Computed values

Cu in Fm-3m, solute Mn on the (111) surface, unreconstructed, with the B step (close-packed, with a triangular microfacet), on the vicinal (332) surface with terraces 11.7 Å wide, one Mn per 7.6 Å of step, with Mn as an adatom on the terrace, in an hcp hollow by DFT-PBEsol (remark: converged only to about 0.04 eV) -> change in the work function from the clean surface's -0.60 eV
Ru in #194, atomic O adsorbate on the (0001)-oriented surface, O in a mid-terrace hcp site, bound to 3 terrace Ru atoms, one O per 8.1 Å of step, close-packed A step (square microfacet), unreconstructed vicinal (01-19) surface, alternating A and B steps, mean terrace width 10.5 Å by DFT-PBEsol (remark: converged only to about 0.04 eV) -> change in the work function from the clean surface's 0.03 eV
Mo in #229, Sn solute atom at the (110) surface, unreconstructed vicinal (5 4 -1) surface, steps along [1-11], terrace width 11.5 Å, one Sn per 8.1 Å of step length, Sn adatom at a terrace site by DFT-PBEsol (remark: converged only to about 0.04 eV) -> change in the work function from the clean surface's -0.01 eV